formula  symmetry  system  functional  remark  result
TmC3O6H3  R3m  -  DFT-PBEsol  -  density of states within about 0.4 eV of the Fermi energy 0.412 states/eV per atom; spin polarisation near the Fermi level -91.09 %; maximum site-projected spin moment 1.804 Bohr magnetons
CoPTe  P2_1/c  (010) face, 11.5 Å film  mBEEF  doubtful: it includes the strain energy of another functional's geometry  surface energy γ 1.04 J m-2
TaNbCrRu  P4mm  (110) face, 10.9 Å film  DFT-PBEsol  -  density of states within about 0.2 eV of the Fermi energy 0.999 states/eV per atom
NiSi  Pmmn  Au substituting for Si, 1 in 16  DFT-PBEsol  -  energy of substitution 1.36 eV
Zn2In3  P4/mbm  (100) face, 14.4 Å film  DFT-PBEsol  -  E_vac − EF 4.10 eV
Na4CuAgCl6  Cmmm  -  DFT-PBEsol  -  θD from elastic constants 252.7 K
Y4ZrSi3  P-31m  substitutional Nb on the Zr site (Nb_Zr), 1 in 4  optPBE-vdW  -  density of states within about 0.4 eV of the Fermi energy 0.763 states/eV per atom
Sr2AuGa4Ge3  P-4m2  substitutional Ag on the Au site (Ag_Au), 1 in 4  r2SCAN+SOC  doubtful: it includes the strain energy of another functional's geometry  energy of substitution 0.79 eV
RbTlI2  R-3m  -  DFT-HSE06  -  theoretical maximum gap around the Fermi energy 3.889 eV; theoretical gap between the highest occupied and lowest unoccupied levels 3.889 eV
Au3In3Sn2  -  (110)-oriented film, about 10 Å thick ({110} on the underlying tetragonal axes), with Sb for the outermost In  DFT-HSE06  -  E_vac − EF 4.49 eV
Y4RuSe3  Cmmm  -  DFT-r2SCAN  -  cell volume per atom 24.5 Å3/atom
SnSTe  I4_1md  neutral antisite S on the Sn sublattice (S_Sn), 24-atom cell, from the pure elements  DFT-PBEsol  doubtful: this method may have relaxed the cell to another structure than the given one  formation enthalpy 1.63 eV
CoNi2Cu5  Pm  neutral Ni vacancy (V_Ni) (next to 1 Co, 7 Cu and 4 Ni), 32-atom cell, from the pure elements  MACE-MPA-0 (machine-learned potential)  -  formation enthalpy 1.32 eV
Ca2Mg4Zn  R-3m  (0001) face, 14.8 Å film  vdW-DF2  -  density of states within about 0.2 eV of the Fermi energy 0.808 states/eV per atom
CaAs2  P2_1/m  (010) face, 5.7 Å film  DFT-r2SCAN  -  surface energy γ 0.75 J m-2
TiSn3S6Te2  P3m1  neutral S vacancy (site 5 of 6), 36-atom cell, from the pure elements  rVV10  -  formation enthalpy 1.32 eV
Ag8In  I4/mmm  (100) face, 4.3 Å film  DFT-r2SCAN  doubtful  E_vac − EF 4.16 eV
BaSr3O4  Amm2  -  DFT-HSE06  doubtful: two programs disagree under PBEsol  cell volume per atom 23.8 Å3/atom
ScRh6Ga5  C2/m  substitutional Zn on the Ga site (Zn_Ga) (site 3 of 3), 1 in 15  r2SCAN+SOC  -  density of states within about 0.4 eV of the Fermi energy 0.300 states/eV per atom
Ni3Cu3Sn2  Pmmm  neutral Ni vacancy (V_Ni) (next to 6 Cu, 2 Ni and 4 Sn), 32-atom cell  DFT-r2SCAN  -  density of states within about 0.4 eV of the Fermi energy 0.483 states/eV per atom
SnAs  I4mm  neutral As vacancy, 32-atom cell  WC  -  density of states within about 0.4 eV of the Fermi energy 0.329 states/eV per atom
MgCdZn2O4  I-4m2  -  DFT-PBEsol  -  cell volume per atom 10.6 Å3/atom
CoPt2Cu  R3m  (11-20) face, 8.0 Å film  AM05  -  E_vac − EF 4.59 eV
Y4AsSe3  Pm-3m  substitutional P on the Se site (P_Se), 1 in 12  N12  doubtful: it includes the strain energy of another functional's geometry  energy of substitution -0.30 eV
CsF2  I4/mmm  (001) face, 14.2 Å film  r2SCAN+SOC  -  surface energy γ 0.10 J m-2
CdCoO2  P4/mmm  -  DFT-PBEsol  -  density of states within about 0.4 eV of the Fermi energy 0.877 states/eV per atom; spin polarisation near the Fermi level -85.71 %; Hill-averaged shear modulus GH 38.22 GPa; E_Hill 106.5 GPa; maximum site-projected spin moment 2.590 Bohr magnetons; alloy formation enthalpy from the Fm-3m parent compounds CdO and CoO 194.7 meV/atom
TeP2O6F2  P-3  two-dimensional structure, 2 layers  r2SCAN+D3(BJ)  -  ionization potential (IP) 7.56 eV
strontium metasilicate (SrSiO3)  Pna2_1  (010) face, 16.9 Å film  HSE12s  -  ionization potential (IP) 6.79 eV
Pd3InSn  C2/m  (100) face, 9.7 Å film  DFT-HSE06  -  E_vac − EF 4.31 eV
Y2Ir4CuP3  P-4m2  substitutional C on the P site (C_P) (4-fold site), 1 in 12  DFT-HSE06  doubtful: it includes the strain energy of another functional's geometry  energy of substitution 3.00 eV
Cd5Zn3S6Te2  R3m  substitutional Sb on the Cd site (Sb_Cd) (site 5 of 5), 1 in 15  DFT-r2SCAN  -  cell parameter a 4.137 angstrom; c-axis length 82.66 angstrom; ⟨dNN⟩ (dopant site, 4-fold coordination) 2.780 angstrom; ΔV_atom/V_atom 0.957 %
Mg3Y3PtSi2  P-62m  (10-10) face, 12.4 Å film  DFT-r2SCAN  -  mean nearest-neighbor separation 2.807 angstrom; film thickness measured between the outermost atomic centers 11.18 angstrom; minimum interatomic distance 2.691 angstrom